Computed values

crystal, space group, theory, result
orthorhombic Zn3PtNi4, "Pmma, #51", r2SCAN, abs(m_spin) on Ni (SOC) 0.14 Bohr magnetons; total spin moment (SOC included) 0.53 μB per formula unit
Li4OsTcO6, C2, r2SCAN, abs(m_spin) on Os (SOC) 0.46 Bohr magnetons; abs(m_spin) on Tc (SOC) 1.18 Bohr magnetons
rhombohedral Pu3ScRb4Se8, "R-3m, #166", r2SCAN+rVV10, abs(m_spin) on Pu (SOC) 4.65 Bohr magnetons; total spin moment (SOC included) 14.56 μB per formula unit
AcCo2PaO6, R-3, r2SCAN+U, abs(m_spin) on Co (SOC) 2.56 Bohr magnetons; total spin moment (SOC included) 5.99 μB per formula unit
rhombohedral Pu3ThK4S8, "R-3m, #166", r2SCAN+rVV10, abs(m_spin) on Pu (SOC) 4.74 Bohr magnetons; total spin moment (SOC included) 15.54 μB per formula unit
monoclinic KYbP2O7·2H2O, "P21/c, #14", r2SCAN, abs(m_spin) on Yb (SOC) 0.88 Bohr magnetons; total spin moment (SOC included) 0.92 μB per formula unit
rhombohedral NpCoMg2O6, "R3, #146", r2SCAN+U, abs(m_spin) on Co (SOC) 2.58 Bohr magnetons; abs(m_spin) on Np (SOC) 1.03 Bohr magnetons; total spin moment (SOC included) 3.94 μB per formula unit
Tl3CuCd2F9, C2/m, r2SCAN+U, abs(m_spin) on Cu (SOC) 0.81 Bohr magnetons
monoclinic NpTl2I2Cl4, "C2/m, #12", r2SCAN+rVV10, abs(m_spin) on Np (SOC) 2.74 Bohr magnetons; total spin moment (SOC included) 2.88 μB per formula unit
monoclinic MoAcBa2O6, "P21/c, #14", r2SCAN+U, abs(m_spin) on Mo (SOC) 0.54 Bohr magnetons; total spin moment (SOC included) 1.00 μB per formula unit
cubic Pd3Np, "Pm-3m, #221", r2SCAN, abs(m_spin) on Np (SOC) 3.04 Bohr magnetons
orthorhombic IrUCsS3, "Cmcm, #63", r2SCAN+rVV10, abs(m_spin) on U (SOC) 1.19 Bohr magnetons; abs(m_spin) on Ir (SOC) 0.18 Bohr magnetons
trigonal UHg2RbCl6, "P-3m1, #164", r2SCAN+rVV10, abs(m_spin) on U (SOC) 1.00 Bohr magnetons
orthorhombic CrCmO3, "Pnma, #62", r2SCAN+U, abs(m_spin) on Cr (SOC) 2.38 Bohr magnetons; Cm spin moment magnitude (with SOC) 6.20 Bohr magnetons
US2I2, C2/m, r2SCAN+rVV10, abs(m_spin) on U (SOC) 1.82 Bohr magnetons
cubic YbBa2SbO6, "Fm-3m, #225", r2SCAN, abs(m_spin) on Yb (SOC) 0.86 Bohr magnetons; total spin moment (SOC included) 0.91 μB per formula unit